{"compound": "Mg₆NO₁₄W₃", "space_group": "Cm", "system": "closely spaced impurity pair", "method": "PBE0", "remark": "doubtful: it includes the strain energy of another functional's geometry", "pair binding energy (negative = bound) [eV]": -2.611}